Cs2ZnSnTe4 (No. 121)
functional: DFT-HSE06
calculated band gap: 1.54 eV

Li9NS3 (No. 221)
functional: HSE06+D3
calculated band gap: 3.49 eV

Ba3Sr4O7 (No. 71)
functional: DFT-HSE06
calculated band gap: 3.85 eV

K2NiF4-type Ca2GeO4
functional: r2SCAN0
calculated band gap: 6.61 eV

RuAs4 (No. 12)
functional: DFT-HSE06
calculated band gap: 0.35 eV

Ga4SnSb2Se (No. 121)
functional: DFT-r2SCAN
calculated band gap: 0.27 eV

LaY3S6 (No. 11)
functional: DFT-HSE06
calculated band gap: 1.84 eV

KInBr4 (No. 52)
functional: DFT-HSE06
calculated band gap: 4.20 eV